First-principles data

InSe(0001) [P6_3/mmc]/AgInS2(101) [I-42d] heterojunction by r2SCAN+rVV10 with HSE06 band edges => valence band discontinuity ΔE_v (positive if higher in InSe) 0.40 eV, conduction band discontinuity ΔE_c (positive if higher in InSe) 0.07 eV
La2TiO5(001) [Pnma]/SiGe(110) [F-43m] heterojunction by r2SCAN+rVV10 with HSE06 band edges => valence band discontinuity ΔE_v (positive if higher in La2TiO5) -3.66 eV, conduction band discontinuity ΔE_c (positive if higher in La2TiO5) 0.42 eV
Pnma MoO3(100) on P-62m CaAgP(10-10) by r2SCAN+rVV10 with HSE06 band edges => valence band discontinuity ΔE_v (positive if higher in MoO3) -3.69 eV, conduction band discontinuity ΔE_c (positive if higher in MoO3) -0.63 eV
I-42d CuInTe2(110) on F-43m InAs(110) by r2SCAN+rVV10 with dielectric-dependent hybrid r2SCAN band edges => valence band discontinuity ΔE_v (positive if higher in CuInTe2) 0.29 eV
Cu3TaS4(110) [P-43m]/BeTe(110) [F-43m] heterojunction by r2SCAN+rVV10 with HSE06 band edges => valence band discontinuity ΔE_v (positive if higher in Cu3TaS4) -0.71 eV, conduction band discontinuity ΔE_c (positive if higher in Cu3TaS4) -0.25 eV
TlInTe2(110) [I4/mcm]/La2O2S(0001) [P-3m1] heterojunction by r2SCAN+rVV10 with HSE06 band edges => valence band discontinuity ΔE_v (positive if higher in TlInTe2) 1.23 eV, conduction band discontinuity ΔE_c (positive if higher in TlInTe2) -1.94 eV
CdZnTe2(100) [P-4m2] [zincblende (110)]/InGaSb2(100) [P-4m2] [zincblende (110)] heterojunction by r2SCAN+rVV10 (remark: not checked against measurements) => valence band discontinuity ΔE_v (positive if higher in CdZnTe2) -0.66 eV, conduction band discontinuity ΔE_c (positive if higher in CdZnTe2) 0.60 eV
Fm-3m BaF2(111) on P63/mmc WS2(0001) by r2SCAN+rVV10 with HSE06 band edges => valence band discontinuity ΔE_v (positive if higher in BaF2) -3.95 eV, conduction band discontinuity ΔE_c (positive if higher in BaF2) 3.38 eV